Calculated properties

Compound  Case  Method  Remark  ΔH(298 K) relative to separated reactants [kJ mol⁻¹]
product-side complex on the gas-phase ligand-exchange pathway from ScBr3 + AlCl3 to ScBr2Cl + AlBrCl2  singlet state  PBE0-D3(BJ)//ωB97X-D3(BJ)  not checked against measurements  -163.0
the reactant complex of the gas-phase reaction MoO2Br2 + SiF(OSiH3)3 → MoO(OSi(OSiH3)3)Br2F  singlet; second reactant: a molecular model of a fluoride; surface modeled: silica  ωB97M-V//ωB97X-D3(BJ)  not checked against measurements  -30.3
intermediate along the protonolysis pathway TiBr4(g) + N2H4(g) → Ti(NH2NH)Br3(g) + HBr(g)  on the singlet surface, old H-N bond retained and new Ti-N bond formed, other reacting bonds absent  PBE0-D3(BJ)//ωB97X-D3(BJ)  not checked against measurements  -15.8
pre-reactive complex of the abstraction ScBr3 + SiH3 → ScBr2 + SiH3Br in the gas phase  calculated as a doublet  ωB97M-V//ωB97X-D3(BJ)  not checked against measurements  -47.7
the product complex of the gas-phase ligand exchange MoF5 + AlCl3 → MoClF4 + AlCl2F  doublet  PBE0-D3(BJ)//ωB97X-D3(BJ) (ωB97X-V for some structures)  not checked against measurements  -169.4
product-side complex on the gas-phase ligand-exchange pathway from ZrF4 + Al(CH3)3 to Zr(CH3)F3 + Al(CH3)2F  singlet state  PBE0-D3(BJ)//ωB97X-D3(BJ)  not checked against measurements  -121.0
reactant complex (RC) for WCl5 + Si(OH)(OSiH3)3 → W(OH)Cl4 + SiCl(OSiH3)3 in the gas phase  doublet; second reactant: a molecular model of a lone silanol; surface modeled: silica  ωB97M-V//ωB97X-D3(BJ)  not checked against measurements; strong spin-orbit coupling is left out  -87.7
product complex for the gas-phase abstraction reaction Nb(CH3)3Cl2 + SiH3 → Nb(CH3)3Cl + SiH3Cl  calculated as a doublet  ωB97M-V//ωB97X-D3(BJ)  not checked against measurements  -70.9
intermediate complex in the gas-phase insertion reaction of SiH2Cl2 with SiH2 forming SiH3SiHCl2  singlet, containing both reactant and product bonds, off the reaction pathway  PBE0-D3(BJ)//ωB97X-D3(BJ)  not checked against measurements  -102.4
the product complex of the gas-phase ligand exchange Ta((CH3)3CN)(N(CH3)2)3 + AlH3 → TaH((CH3)3CN)(N(CH3)2)2 + AlH2(N(CH3)2)  singlet  PW6B95-D3(BJ)//ωB97X-D3(BJ)  not checked against measurements  -177.9
product-side complex on the gas-phase ligand-exchange pathway from SiH2Cl2 + Al(C2H5)3 to SiHCl2CH2CH3 + AlH(C2H5)2  singlet state  r²SCAN-D4//ωB97X-D3(BJ)  not checked against measurements  -61.9
reactant complex of the gas-phase reaction CoCp(CO) + SiH(OSiH3)3 → CoH(Si(OSiH3)3)Cp(CO)  triplet; second reactant: a molecular model of a hydride; surface modeled: silica  PBE0-D3(BJ)//ωB97X-D3(BJ)  not checked against measurements  -40.5
product complex of the gas-phase ligand exchange Ir(C2H4)2Cp + Al(CH3)3 → Ir(C2H4)2(CH3) + Al(CH3)2Cp  singlet state  r²SCAN-D4//ωB97X-D3(BJ)  not checked against measurements  4.2
product complex of the gas-phase reaction Al(CH3CH(CH3)O)(CH3)2 + Si(OH)(OSiH3)3 → Al(OSi(OSiH3)3)(CH3)2 + CH3CH(CH3)OH  singlet; second reactant: a molecular model of a lone silanol; surface modeled: silica  PW6B95-D3(BJ)//ωB97X-D3(BJ)  not checked against measurements  -152.0
the reactant complex of the gas-phase reaction MoH2Cp2 + SiH3OSiOSiH3 → MoH(SiH(OSiH3)2)Cp2  singlet; second reactant: a molecular model of a twofold Si, which is a silylene; surface modeled: silica  r²SCAN-D4//ωB97X-D3(BJ)  not checked against measurements  -46.0
product-side complex on the gas-phase ligand-exchange pathway from Ga(C2H5)3 + Si2H6 to GaH(C2H5)2 + CH3CH2SiH2SiH3  singlet state  PW6B95-D3(BJ)//ωB97X-D3(BJ)  not checked against measurements  -38.6
initial complex formed by MoI4 and SiH4 en route to Mo(SiH3)I3 and HI via gas-phase silylation  spin multiplicity 3  PW6B95-D3(BJ)//ωB97X-D3(BJ)  not checked against measurements  -8.9
pre-reaction complex of the gas-phase ligand exchange IrF6 + Si2H6 → IrHF5 + SiH3SiH2F  on the quartet potential energy surface  PW6B95-D3(BJ)//ωB97X-D3(BJ)  not checked against measurements; strong spin-orbit coupling is left out  -74.0
intermediate in the gas-phase ligand metathesis Hf(CH3O)4 + Al(CH3)3 → Hf(CH3O)3(CH3) + Al(CH3O)(CH3)2  total spin 0, having both the existing and the new bonds  r²SCAN-D4//ωB97X-D3(BJ)  not checked against measurements  -121.6
reactant complex of the gas-phase abstraction Al(CH3CH(CH3)O)(CH3)2 + CH3 → Al(CH3C(CH3)O)(CH3)2 + CH4  calculated as a doublet  PW6B95-D3(BJ)//ωB97X-D3(BJ)  not checked against measurements  -28.1
product-side complex on the gas-phase ligand-exchange pathway from TaBr5 + AlH3 to TaHBr4 + AlH2Br  singlet state  ωB97M-V//ωB97X-D3(BJ)  not checked against measurements  -167.8
the reactant complex of the gas-phase abstraction Ru(CH2CHCHCH2)(PhEt) + CH3 → Ru(cyclo[C(CH2CH2)CHCHCHCHCH])(CH2CHCHCH2) + CH4  doublet; PhEt: ethylbenzene  ωB97M-V//ωB97X-D3(BJ)  not checked against measurements  -3.5
pre-reaction complex of the gas-phase ligand exchange MoF6 + AlH3 → MoHF5 + AlH2F  singlet state  ωB97M-V//ωB97X-D3(BJ)  not checked against measurements  -19.8
reactant complex of the gas-phase protolysis Co(tmeda)Cl2 + HCOOH → Co(tmeda)(HCOO)Cl + HCl  quartet; tmeda: tetramethylethylenediamine  PW6B95-D3(BJ)//ωB97X-D3(BJ)  not checked against measurements  -54.5
product complex of the gas-phase protolysis CoCp2 + HI → CoCpI + CpH  calculated as a doublet  ωB97M-V//ωB97X-D3(BJ)  not checked against measurements  -43.9
the reactant complex of the gas-phase protolysis Pt(acac)2 + N2H4 → Pt(NH2NH)(acac) + Hacac  singlet; Hacac: acetylacetone (enol), acac: acetylacetonate  PW6B95-D3(BJ)//ωB97X-D3(BJ)  not checked against measurements  -24.2
reactant complex of the gas-phase oxidative addition Rh(Me-amd)(CO) + NH3 → RhH(Me-amd)(NH2)(CO)  singlet; Me-amd: N,N'-dimethylacetamidinate  r²SCAN-D4//ωB97X-D3(BJ)  not checked against measurements  -140.9
intermediate of the gas-phase silylation RhCp(CO)2 + SiH4 → Rh(SiH3)(CO)2 + CpH  singlet, Rh–C not yet broken, Rh–Si already formed, no other reacting bond present  ωB97M-V//ωB97X-D3(BJ)  not checked against measurements  69.6
the reactant complex of the gas-phase ligand exchange In(CH3)3 + AlH(CH3)2 → InH(CH3)2 + Al(CH3)3  singlet  ωB97M-V//ωB97X-D3(BJ)  not checked against measurements  -59.3
reactant complex of the gas-phase reaction Al(CH3CH(CH3)O)(CH3)2 + HOSiH2OSiH2OH → Al(OSiH2OSiH2OH)(CH3CH(CH3)O)(CH3) + CH4  singlet; path: direct proton transfer from the second OH; second reactant: a molecular model of a pair of neighbouring silanols; surface modeled: silica  PBE0-D3(BJ)//ωB97X-D3(BJ)  not checked against measurements  -123.8
reactant complex of the gas-phase ligand exchange Al(CH3CH(CH3)O)(CH3)2 + BH3 → AlH(CH3CH(CH3)O)(CH3) + BH2CH3  singlet state  r²SCAN-D4//ωB97X-D3(BJ)  not checked against measurements  -162.0
reactant complex (RC) for HfCl4 + HOSiH2OSiH2OH → Hf(OSiH2OSiH2OH)Cl3 + HCl in the gas phase  singlet; second reactant: a molecular model of a pair of neighbouring silanols; surface modeled: silica  PBE0-D3(BJ)//ωB97X-D3(BJ)  not checked against measurements  -114.5